Calculated properties

Within r2SCAN+rVV10//rev-vdW-DF2, loss of one H atom from adsorbed CH3CH(CH3)NCCH2 to the surface, forming CH3C(CH3)NCCH2* and H*, on Si-terminated NiSi2(111) (remark: not checked against measurements) is found to have a ΔEr (each adsorbed species calculated separately) of 0.42 eV.

Within optB88-vdW//rev-vdW-DF2, the MoOCl3* + H* → MoOCl2* + HCl* step on the (110) surface of Mo (remark: this method puts whole depositions too far uphill) is found to have a ΔEr (each adsorbed species calculated separately) of 2.07 eV.

Within optB88-vdW//rev-vdW-DF2, the surface reaction CH3C(C)OH_ads → CH3CC_ads + OH_ads over Ru(0001) (remark: not checked against measurements) is found to have a ΔEr (each adsorbed species calculated separately) of -0.38 eV.

the reaction Mo((CH3)3CN)(N(CH3)2)2* → Mo((CH3)3CN)(N(CH3)2)* + N(CH3)2* on Si-terminated hexagonal MoSi2(10-11) was studied in RPBE//rev-vdW-DF2 (remark: this method puts whole depositions too far uphill), where its ΔEr (each adsorbed species calculated separately) equals -0.27 eV.

Within r2SCAN+rVV10//rev-vdW-DF2, the reaction cyclo[C(CH3)N(CH3)SiHN(CH3)]* → SiHN(C(CH3)(NCH3))(CH3)* on Ir(111) (remark: not checked against measurements) is found to have a ΔEr (each adsorbed species calculated separately) of 0.04 eV.

Within optB88-vdW//rev-vdW-DF2, the conversion of the SiCl2OC(CH3)(CHC(CH3)(O)) adsorbate to acetylacetonate and SiCl2 adspecies at the Si-terminated (011) face of PtSi (Miller indices for a unit cell with b < a < c) (acac: acetylacetonate) (remark: not checked against measurements) is found to have a ΔEr (each adsorbed species calculated separately) of 0.85 eV.

CH3CCHCCH3* dissociation to CH3CCHCCH2* + H* on the RhAl(110) surface exposing both Al and Rh was studied in optB88-vdW//rev-vdW-DF2 (remark: not checked against measurements), where its ΔEr (each adsorbed species calculated separately) equals -0.18 eV.

the surface reaction Co(CH2CHCH)(CO)3_ads → Co(CO)3_ads + CH2CHCH_ads over Co(0001) was studied in RPBE//rev-vdW-DF2 (remark: this method puts whole depositions too far uphill; a ligand is bound by another atom than usual), where its ΔEr (each adsorbed species calculated separately) equals -0.16 eV.

scission of SiH2F2* into SiH2F* and F* on the (011) face of IrSi terminated by Si (axes b < a < c) was studied in rev-vdW-DF2 (remark: not checked against measurements), where its ΔEr (each adsorbed species calculated separately) equals -1.54 eV.

The reaction SiH4 → SiH3* + H* (opening one of the surface's Si-Si bonds) on hydrogen-terminated silicon (110) surface with one H atom on each topmost Si (1.25 nm² cell) was studied in rev-vdW-DF2//r2SCAN+rVV10 (remark: not checked against measurements), where its E(adsorbed products) − E(separated reactants) equals 0.88 eV.

The reaction O-H* + O-AlMe2* → (O)2AlMe* + CH4 (later ligand exchange; following O-H* + AlMe3 → O-AlMe2* + CH4; the grafted Al is bonded to one O and one OH of the surface) on amorphous SiO2 with 4.1 OH per nm² (1.45 nm² cell) was studied in HSE06-D3(BJ)//r2SCAN+rVV10 (remark: not checked against measurements; one patch of a glass that a learned potential made), where its E_rxn to fully separated products equals -0.60 eV, its reaction energy ΔE before by-product desorption, products adsorbed equals -0.97 eV and its desorption energy of the gaseous product equals 0.37 eV.

surface decomposition of COH* to CO* + H* on the Si termination of tetragonal-phase WSi2(112) was studied in rev-vdW-DF2 (remark: not checked against measurements), where its ΔEr (each adsorbed species calculated separately) equals -0.54 eV.

Within RPBE//rev-vdW-DF2, the reaction RhCp(CO)2* + O* → RhCp(CO)* + CO2* on Rh(211) (remark: this method puts whole depositions too far uphill; a bond is so stretched that an adsorbate may be little more than its pieces) is found to have a ΔEr (each adsorbed species calculated separately) of 0.66 eV.

Within RPBE//rev-vdW-DF2, the reaction Co(PF3)* → Co* + PF3* on Si-terminated CoSi2(111) (remark: this method puts whole depositions too far uphill) is found to have a ΔEr (each adsorbed species calculated separately) of 0.66 eV.

The reaction MoO2Cl2 → MoO2Cl* + Cl* (dissociative adsorption) on uncovered Ti(0001) surface (1.19 nm² cell) was studied in rev-vdW-DF2//r2SCAN+rVV10 (remark: not checked against measurements; its electronic state is in doubt; other bonds change too; r2SCAN+rVV10's magnetism here may be an artefact), where its reaction energy from separated reactants to product equals -9.48 eV.

The reaction [C5H6N]* + Ru(tmm)(CO)3 → [C5H6N]Ru(tmm)(CO)2* + CO (Ru(tmm)(CO)3 = tricarbonyl(trimethylenemethane)ruthenium) at a full inhibitor layer of pyridine (bound by pyridine + H* → C5H6N*; 1.4 per nm²) on amorphous TiO2 surface bearing 4.1 OH groups per nm² (1.46 nm² cell) was studied in rev-vdW-DF2//r2SCAN+rVV10 (remark: not checked against measurements; a product has no bond to the surface, and might desorb; one patch of a glass that a learned potential made; other bonds change too; the reference layer relaxed to a lower form), where its E(adsorbed products) − E(separated reactants) equals 1.18 eV and its overall reaction energy, separated reactants to separated products equals 1.36 eV.

The reaction N-H* + HfCl4 → N-HfCl3* + HCl at a full inhibitor layer of trichloro(propyl)silane (bound by Si(nPr)Cl3 + H* → SiC3H7Cl2* + HCl; 2.6 per nm²), less one molecule per cell, on amorphous Si3N4 with 4.3 NH2 and 4.3 NH per 100 Å² of surface (1.16 nm² cell) was studied in r2SCAN+rVV10 (remark: not checked against measurements; its edge-sharing tetrahedra may be unusually reactive; one patch of a glass that a learned potential made; the slab has a lower form), where its overall reaction energy, separated reactants to separated products equals 0.87 eV.

Within r2SCAN+rVV10//rev-vdW-DF2, the reaction Ta(N(CH3)2)3N* + H* → Ta(N(CH3)2)2N* + HN(CH3)2* on N-terminated ε-TaN(10-11) (remark: this method puts whole depositions too far uphill) is found to have a ΔEr (each adsorbed species calculated separately) of -0.20 eV.

N(CH3)2 detachment on Al/Ni-terminated NiAl(110) (Al(N(CH3)2)(acac) → Al(acac) + N(CH3)2, all species adsorbed) (acac: acetylacetonate) was studied in optB88-vdW//rev-vdW-DF2 (remark: this method puts whole depositions too far uphill), where its ΔEr (each adsorbed species calculated separately) equals 1.08 eV.

the loss of one H atom from adsorbed CH3NH2 to the Cu(111) surface, leaving CH2NH2* and H* was studied in r2SCAN+rVV10//rev-vdW-DF2 (remark: not checked against measurements), where its ΔEr (each adsorbed species calculated separately) equals 0.80 eV.

Within r2SCAN on r2SCAN+rVV10 geometries, the reaction Al-N + HBr → Al-Br + H-N of one molecule with one Al-N bond in AlN glass (at one 1.87 Å bond picked as typical, with the attacked Al bonded to 4 N, and the leaving N to 3 Al at angles of 110° and 114° to the bond) (remark: the same calculation in r2SCAN+rVV10 missed its lab check on reaction energies; a learned potential made the glass; other bonds change too; the search is unsure in glasses with a metal; the molecule falls apart with no barrier; the attacked bond doesn't fully break) is found to have an E(product) − E(empty glass) − E(free molecule) of 3.74 eV.

the reaction Mo((CH3)3CN)2(NH)* → Mo((CH3)3CN)2N* + H* on Mo/N-terminated β-Mo2N(001) was studied in r2SCAN+rVV10//rev-vdW-DF2 (remark: this method puts whole depositions too far uphill; the program warned about an electronic state), where its ΔEr (each adsorbed species calculated separately) equals 0.24 eV.

Within r2SCAN+rVV10, the reaction [C8H20NSi]* + HfCl4 → Cl* + [C8H20NSi]HfCl3* at a full inhibitor layer of butyl(dimethylamino)dimethylsilane (bound by SiMe2(nBu)(NMe2) → SiC8H20N* + ½ H2; 2.0 per nm²), less one molecule per cell, on clean (110) surface of tungsten (1.48 nm² cell) (remark: not checked against measurements) is found to have an E(adsorbed products) − E(separated reactants) of 0.04 eV.

The reaction MoCl5 → MoCl4* + Cl* at a full inhibitor layer of hexanethiol (bound by HexSH + OH* → C6H13S* + H2O; 4.5 per nm²) on amorphous Al2O3 with 7.2 OH per nm² (1.11 nm² cell) was studied in optB88-vdW//r2SCAN+rVV10 (remark: not checked against measurements; a surface atom is drawn up, over an unknown barrier; one patch of a glass that a learned potential made; the slab has a lower form), where its E(adsorbed products) − E(separated reactants) equals 0.91 eV.